Calculated properties

* Ni₅GeAs₂ [Immm]: vdW-DF3-opt2 D(E) averaged from about 0.2 eV below to about 0.2 eV above EF 0.679 states/eV per atom
* Sn₂NiPd [P-3m1]: DFT (PBEsol) D(E) averaged from about 0.2 eV below to about 0.2 eV above EF 0.494 states/eV per atom, mean magnitude of the group velocity on the Fermi surface 7.409 10⁵ m/s, shear modulus (VRH average) 43.55 GPa, E_Hill 117.1 GPa, elastic stiffness coefficient c11 160.9 GPa, elastic stiffness coefficient c12 111.5 GPa
* Mg2ZrRh [P4mm], (110) surface, 4.6 Å film: DFT (PBEsol) D(E) averaged from about 0.2 eV below to about 0.2 eV above EF 0.821 states/eV per atom
* NiPdCo [C2/m]: HISS D(E) averaged from about 0.2 eV below to about 0.2 eV above EF 0.256 states/eV per atom, spin polarisation of the electronic states near the Fermi level -25.75 %, largest on-site spin moment 2.319 μ_B
* YMnPdSi2 [I-4m2], (100) surface, 4.0 Å film: r2SCAN meta-GGA D(E) averaged from about 0.2 eV below to about 0.2 eV above EF 0.376 states/eV per atom, largest on-site spin moment 3.999 μ_B
* LaYGa2 [P4/mmm], (110) surface, 15.3 Å film: r2SCAN meta-GGA D(E) averaged from about 0.2 eV below to about 0.2 eV above EF 0.523 states/eV per atom
* Ti2IrSi2 [P4/mbm]: DFT-LDA D(E) averaged from about 0.2 eV below to about 0.2 eV above EF 0.547 states/eV per atom
* Ga₄PdSc₅ [P4/mmm], (110) facet, film thickness 7.0 Å: WC D(E) averaged from about 0.2 eV below to about 0.2 eV above EF 1.192 states/eV per atom
* NiZrSi₂ [Cmcm]: HSE06 hybrid DFT D(E) averaged from about 0.2 eV below to about 0.2 eV above EF 0.156 states/eV per atom
* Mo₂VTiN₄ [P3m1], (11-20) facet, film thickness 4.2 Å: AM05 D(E) averaged from about 0.2 eV below to about 0.2 eV above EF 0.515 states/eV per atom
* FeMo₄Nb₅ [P4/mmm], (110) facet, film thickness 9.0 Å: HISS (remark: doubtful) D(E) averaged from about 0.2 eV below to about 0.2 eV above EF 0.472 states/eV per atom
* Al₃ZnRu₂ [P4/mmm]: r2SCAN-L D(E) averaged from about 0.2 eV below to about 0.2 eV above EF 0.276 states/eV per atom
* SrMgPd2 [R-3m]: HSE06 hybrid DFT D(E) averaged from about 0.2 eV below to about 0.2 eV above EF 0.328 states/eV per atom, mean magnitude of the group velocity on the Fermi surface 8.033 10⁵ m/s
* WZrSi, (001) film, approximately 8 Å thick, indexed in the ordered unit cell, with Ta on the outermost Zr sites: vdW-DF-cx D(E) averaged from about 0.2 eV below to about 0.2 eV above EF 0.644 states/eV per atom
* MoNb₄, (110) film, around 10 Å thick, {310} surface in the parent cubic setting, substitutional Ta on the outermost Nb sites: HSE06 hybrid DFT D(E) averaged from about 0.2 eV below to about 0.2 eV above EF 0.755 states/eV per atom
* Zn₂RuSc₂ [I4/mmm]: r2SCAN+SOC (remark: doubtful) D(E) averaged from about 0.2 eV below to about 0.2 eV above EF 0.278 states/eV per atom
* Pd₂MgAs [Pnma], (001) facet, film thickness 14.0 Å: HSEsol D(E) averaged from about 0.2 eV below to about 0.2 eV above EF 0.328 states/eV per atom
* CrB₄ [Pnnm], (001) facet, film thickness 4.2 Å: HSE06 hybrid DFT D(E) averaged from about 0.2 eV below to about 0.2 eV above EF 0.188 states/eV per atom, spin polarisation of the electronic states near the Fermi level -12.49 %, largest on-site spin moment 2.347 μ_B
* ZrNbGa [I4/mmm], (100) surface, 5.7 Å film: DFT (PBEsol) D(E) averaged from about 0.2 eV below to about 0.2 eV above EF 1.271 states/eV per atom
* CuIr₄RuW₂ [P3m1]: SG4 D(E) averaged from about 0.2 eV below to about 0.2 eV above EF 0.739 states/eV per atom
* Cu₂Pd [I4/mmm], (001) facet, film thickness 13.4 Å: vdW-DF-cx D(E) averaged from about 0.2 eV below to about 0.2 eV above EF 0.307 states/eV per atom
* MgLaPd2Ge2 [P-3m1]: v2-sregTM D(E) averaged from about 0.2 eV below to about 0.2 eV above EF 0.533 states/eV per atom
* MoW₂Ta [F-43m], (110) facet, film thickness 4.5 Å: rev-vdW-DF2 (remark: doubtful) D(E) averaged from about 0.2 eV below to about 0.2 eV above EF 0.872 states/eV per atom
* MoWNbTa [P4mm], (110) facet, film thickness 11.3 Å: DFT-LDA D(E) averaged from about 0.2 eV below to about 0.2 eV above EF 0.830 states/eV per atom
* Ni₃Nb, (001) film, thickness ≈ 14 Å, Ta substituted for the outermost Nb: SOGGA D(E) averaged from about 0.2 eV below to about 0.2 eV above EF 0.633 states/eV per atom
* NiSbAs [Pmn21], (110) surface, 8.9 Å film: WC D(E) averaged from about 0.2 eV below to about 0.2 eV above EF 0.247 states/eV per atom
* Ga₂PtCa [Cmcm]: HSE06 hybrid DFT D(E) averaged from about 0.2 eV below to about 0.2 eV above EF 0.342 states/eV per atom
* BiSb₂Te₄ [R-3m], sheet, number of layers: 1: HSE06+D3(BJ) (remark: doubtful) D(E) averaged from about 0.2 eV below to about 0.2 eV above EF 0.492 states/eV per atom
* MgVN2 [R-3m]: DFT (PBEsol) D(E) averaged from about 0.2 eV below to about 0.2 eV above EF 0.572 states/eV per atom, mean magnitude of the group velocity on the Fermi surface 2.949 10⁵ m/s, spin polarisation of the electronic states near the Fermi level 8.60 %, shear modulus (VRH average) 169.1 GPa, E_Hill 406.7 GPa, elastic stiffness coefficient c11 468.7 GPa
* PdRuSc₂ [P4/mmm]: DFT (PBEsol) D(E) averaged from about 0.2 eV below to about 0.2 eV above EF 0.307 states/eV per atom, mean magnitude of the group velocity on the Fermi surface 4.955 10⁵ m/s, shear modulus (VRH average) 62.64 GPa, E_Hill 163.8 GPa, elastic stiffness coefficient c11 245.7 GPa, elastic stiffness coefficient c12 92.47 GPa
* Pd₃Eu, (111) film, thickness ≈ 7 Å, Sc substituted for the outermost Eu: HSE06 hybrid DFT D(E) averaged from about 0.2 eV below to about 0.2 eV above EF 0.238 states/eV per atom, spin polarisation of the electronic states near the Fermi level 2.36 %, largest on-site spin moment 6.097 μ_B
* ZnNi₅Sc₄ [P4/mmm], (110) facet, film thickness 4.4 Å: HSEsol (remark: doubtful) D(E) averaged from about 0.2 eV below to about 0.2 eV above EF 0.540 states/eV per atom